DFT results

At the GW (G₀W₀@r2SCAN) level, SrTa4O11 (P6322, No. 182) (start: r²SCAN) shows a calculated energy band gap of 5.4 eV.
According to r2SCAN+rVV10, manganese monoselenide (P4/nmm, No. 129) has a calculated energy band gap of 1.6 eV. In experiments on MnSe (NaCl type, Fm-3m), the band gap is 2.5 eV.
According to DD-r2SCANH with spin-orbit coupling, Ca4YO(BO3)3 (Cm) has a calculated energy band gap of 8.0 eV.
According to HSE, Cs2LiScF6 (Fm-3m, No. 225) has a calculated energy band gap of 9.1 eV.
According to HSE, orthorhombic copper germanium selenide (Imm2, No. 44) has a calculated energy band gap of 0.1 eV. In experiments on it, the band gap is 0.8 eV (thermal gap).
According to HSE, LiTl2VO4 (Cmc21) has a calculated energy band gap of 4.2 eV.
At the DD-r2SCANH with spin-orbit coupling level, GaGeSiAs (R3m, No. 160) shows a calculated energy band gap of 1.2 eV.
At the HSE level, LiBiTe2 (Fdd2, No. 43) shows a calculated energy band gap of 0.9 eV.
According to HSE, Y2Se2S (Cmcm, No. 63) has a calculated energy band gap of 1.3 eV.
According to r²SCAN, cubic zinc dicyanide (P-43m, No. 215) has a calculated energy band gap of 6.4 eV.
According to HSE, ZrNiGe half-Heusler has a calculated energy band gap of 0.8 eV.
At the HSE level, CsScCdPo3 (Cmcm, No. 63) shows a calculated energy band gap of 1.4 eV.